Formula; Symmetry; Method; Result
tetragonal YB2C2; #127; DFT-r2SCAN; "imaginary dielectric function ε2 (interband only) at 3 eV 4.8; imaginary dielectric function ε2 (interband only) at 5 eV 4.6"
YCu9Ag2; R-3m; DFT-r2SCAN; "imaginary dielectric function ε2 (interband only) at 0.5 eV 132; imaginary dielectric function ε2 (interband only) at 0.75 eV 73; imaginary dielectric function ε2 (interband only) at 1 eV 44; imaginary dielectric function ε2 (interband only) at 1.25 eV 28; imaginary dielectric function ε2 (interband only) at 1.5 eV 21; imaginary dielectric function ε2 (interband only) at 2 eV 12"
trigonal AlMoSi; #153; DFT-r2SCAN; "imaginary dielectric function ε2 (interband only) at 0.5 eV 25; imaginary dielectric function ε2 (interband only) at 0.75 eV 9.4; imaginary dielectric function ε2 (interband only) at 1 eV 15; imaginary dielectric function ε2 (interband only) at 1.25 eV 15; imaginary dielectric function ε2 (interband only) at 1.5 eV 16; imaginary dielectric function ε2 (interband only) at 2 eV 13"
monoclinic Au7Y3Ge4; #12; DFT-r2SCAN; "imaginary dielectric function ε2 (interband only) at 0.5 eV 46; imaginary dielectric function ε2 (interband only) at 0.75 eV 41; imaginary dielectric function ε2 (interband only) at 1 eV 31; imaginary dielectric function ε2 (interband only) at 1.25 eV 27; imaginary dielectric function ε2 (interband only) at 1.5 eV 30; imaginary dielectric function ε2 (interband only) at 2 eV 23"
monoclinic ZnScSb2; #8; DFT-r2SCAN; "imaginary dielectric function ε2 (interband only) at 3 eV 16; imaginary dielectric function ε2 (interband only) at 5 eV 8.6"
monoclinic ZnCu6RhSr2; #12; DFT-r2SCAN; "imaginary dielectric function ε2 (interband only) at 3 eV 9.1; imaginary dielectric function ε2 (interband only) at 5 eV 4.2"
orthorhombic CuPS; #62; DFT-r2SCAN; "imaginary dielectric function ε2 (interband only) at 3 eV 12; imaginary dielectric function ε2 (interband only) at 5 eV 6.4"
orthorhombic AlZnAg4; #65; DFT-r2SCAN; "imaginary dielectric function ε2 (interband only) at 0.5 eV 57; imaginary dielectric function ε2 (interband only) at 0.75 eV 28; imaginary dielectric function ε2 (interband only) at 1 eV 20; imaginary dielectric function ε2 (interband only) at 1.25 eV 12; imaginary dielectric function ε2 (interband only) at 1.5 eV 6.0; imaginary dielectric function ε2 (interband only) at 2 eV 4.4"
monoclinic Pt3PdTa; #15; DFT-r2SCAN; "imaginary dielectric function ε2 (interband only) at 3 eV 25; imaginary dielectric function ε2 (interband only) at 5 eV 9.4"
ScMg2Rh3; P-3m1; DFT-r2SCAN; "imaginary dielectric function ε2 (interband only) at 3 eV 8.3; imaginary dielectric function ε2 (interband only) at 5 eV 8.5"
triclinic TaIn2F8; #2; r2SCAN+rVV10; "imaginary dielectric function ε2 (interband only) at 3 eV 0.59; imaginary dielectric function ε2 (interband only) at 5 eV 1.2"
Ca2CoCuN; P4/mmm; DFT-r2SCAN; "imaginary dielectric function ε2 (interband only) at 3 eV 9.7; imaginary dielectric function ε2 (interband only) at 5 eV 3.7"